bare Si0.5Ge0.5(100), with buckled dimers (p(2×2)), surface Si atom (bonded to Si and 2 Ge, and to N of the adsorbate; 0.5 Å below the adsorbate-free surface's top heavy atom) beside reacted Sn(NMe2)4 (split into C6H18N3Sn (on Ge and Si) and C2H6N (on Si)), coverage 0.82 per nm² / PBEsol ΔSCF on r²SCAN+rVV10 geometries (remark: its lab check passed, but had no case like this; one random arrangement of the alloy; other products may be lower) / Si 2p3/2 BE (vs. E_vac of the adsorbate-free surface, one-point calibration to experiment) 104.70 eV / Si 2p3/2 core-level shift with respect to the substrate line 0.41 eV
OH-terminated m-HfO2(-111) (terminal OH: 2.3 nm⁻², bridging OH: 2.3 nm⁻²), Si atom (bonded to 2 H and N, and to 2 O of the surface) of intact adsorbed SiH3(NEt2), adsorption density 0.76 nm⁻² / HSE06 ΔSCF on r²SCAN+rVV10 geometries (remark: its lab check passed, but had no case like this) / Si 2p3/2 BE (vs. E_vac of the adsorbate-free surface, one-point calibration to experiment) 106.31 eV
surface of dried amorphous SiO2, with exposed Si atoms under strain and 1.4 free OH per square nanometre, surface Si atom (bonded to 4 O, and to N of the adsorbate; 1.4 Å below the adsorbate-free surface's top heavy atom) beside intact adsorbed Sn(NMe2)4, adsorption density 0.69 nm⁻² / PBEsol ΔSCF on r²SCAN+rVV10 geometries (remark: its lab check passed, but had no case like this; one small patch, and a learned potential made the glass; the surface is metastable, as it has a lower form) / Si 2p3/2 BE (vs. E_vac of the adsorbate-free surface, one-point calibration to experiment) 108.76 eV / Si 2p3/2 core-level shift with respect to the substrate line 0.19 eV
Si(111) surface with each topmost Si atom capped by one CH3, surface Si atom (bonded to 3 Si, and to O of the adsorbate; 2.0 Å below the adsorbate-free surface's top heavy atom) beside reacted N2O (turned into CH3N2O (with CH3 from the slab, on Si)), adsorption density 0.87 nm⁻² / PBEsol ΔSCF on r²SCAN+rVV10 geometries (remark: other products may be lower) / Si 2p3/2 BE (vs. E_vac of the adsorbate-free surface, one-point calibration to experiment) 104.01 eV / Si 2p3/2 core-level shift with respect to the substrate line 0.80 eV
pristine β-Si3N4(0001), surface Si atom (bonded to 3 N, and to O of the adsorbate; 0.3 Å below the adsorbate-free surface's top heavy atom; Si-N 1.70 to 1.78 Å, Si-adsorbate O 1.71 Å) beside intact adsorbed hexafluoroacetylacetone (enol), adsorption density 0.67 nm⁻² / PBEsol ΔSCF on r²SCAN+rVV10 geometries (remark: its lab check passed, but had no case like this; the surface is metastable, as it has a lower form; at best metastable, as a reacted form is lower) / Si 2p3/2 BE (vs. E_vac of the adsorbate-free surface, one-point calibration to experiment) 107.82 eV / Si 2p3/2 core-level shift with respect to the substrate line 1.09 eV
bare anatase TiO2(101), Si atom (bonded to 4 F, and to O of the surface) of intact adsorbed SiF4, coverage 0.86 per nm² / HSE06 ΔSCF on r²SCAN+rVV10 geometries (remark: its lab check passed, but had no case like this; at best metastable, as a reacted form is lower) / Si 2p3/2 BE (vs. E_vac of the adsorbate-free surface, one-point calibration to experiment) 109.34 eV